LiNi2Ga3O7 in C2/m was studied in r2SCAN+U, where its bulk modulus equals 92 GPa.

Within r²SCAN, bismuth niobate in Cc is found to have a bulk modulus of 44 GPa.

Within r2SCAN+rVV10, Tl8PbSnTe6 in I4/m is found to have a bulk modulus of 33 GPa.

MgTi2VN4 in R-3m was studied in GGA-PBEsol, where its bulk modulus equals 256 GPa.

Within r2SCAN+U, MnSi2B2O8 in P21/c is found to have a bulk modulus of 120 GPa.

Nb2WCoB3 in Cmcm was studied in r²SCAN, where its bulk modulus equals 288 GPa.

Within r²SCAN, Zr2TiO6 in P-62m is found to have a bulk modulus of 291 GPa.

W2Ni3B in P63/mmc was studied in r²SCAN, where its bulk modulus equals 299 GPa.

Within r²SCAN, NbFeC in P4/nmm is found to have a bulk modulus of 229 GPa.

Within r²SCAN, Ti5Fe6Ga in Cmmm is found to have a bulk modulus of 208 GPa.

Within r²SCAN, TaWCo4B2 in Amm2 is found to have a bulk modulus of 280 GPa.

Within r2SCAN+rVV10, In3F5 in Pm is found to have a bulk modulus of 58 GPa.